First-principles data

C2H2 adsorbed on Mo(321) by detailed balance with unit sticking on rev-vdW-DF2 (remark: this method missed its lab check on binding energies) => log10 of the desorption rate constant in s⁻¹ at 200 °C -23.5, log10 of the desorption rate constant in s⁻¹ at 300 °C -16.4, log10 of the desorption rate constant in s⁻¹ at 400 °C -11.5
Ru(CO)5 surface species on a RuAl(100) slab with aluminum termination by detailed balance with unit sticking on rev-vdW-DF2 (remark: this method missed its lab check on binding energies) => log10 of the desorption rate constant in s⁻¹ at 200 °C -3.3, log10 of the desorption rate constant in s⁻¹ at 300 °C 0.8, log10 of the desorption rate constant in s⁻¹ at 400 °C 3.6